Simulation summary

* orthorhombic Al₆As₅P (C222, no. 21), tin-on-arsenic substitution (SnAs) (site 1 of 3), 1-in-10 replacement: PBEsol (remark: doubtful) net spin magnetisation per cell 0.183 μB, maximum site-projected spin moment 0.037 μB
* orthorhombic GaN₈Sc₅Y₂ (C222, no. 21), neutral native nitrogen interstitial (Nᵢ), 32-site supercell: r2SCAN+D3(BJ) net spin magnetisation per cell 1 μB
* tetragonal BaEuFe₂O₅ (P4/mmm, no. 123), neutral oxygen vacancy (VO) (site 2 of 2), 36-site supercell: HSE06 (remark: not the ground state) net spin magnetisation per cell 60.07 μB, maximum site-projected spin moment 6.207 μB
* rhombohedral AlBiF₆ (R-3, no. 148), germanium-on-bismuth substitution (GeBi), 1-in-4 replacement: r2SCAN net spin magnetisation per cell 1 μB, maximum site-projected spin moment 0.348 μB
* triclinic tellurium tetraiodide (P-1, no. 2), neutral iodine vacancy (VI) (site 3 of 4), 30-site supercell: r2SCAN+D3(BJ) net spin magnetisation per cell 1.001 μB, maximum site-projected spin moment 0.301 μB
* beta-NaFeO2-type magnesium silicon nitride, germanium-on-nitrogen substitution (GeN) (site 2 of 2), 1-in-16 replacement: PBEsol net spin magnetisation per cell 1 μB, maximum site-projected spin moment 0.217 μB
* orthorhombic molybdenum tribromide (Pmmn, no. 59), selenium-on-bromine substitution (SeBr) (site 1 of 4), 1-in-24 replacement: LDA net spin magnetisation per cell 1.001 μB, maximum site-projected spin moment 1.673 μB
* beta-digallium triselenide (Cc, no. 9), niobium-on-gallium substitution (NbGa) (site 2 of 2), 1-in-12 replacement: PBEsol net spin magnetisation per cell 2 μB, maximum site-projected spin moment 1.044 μB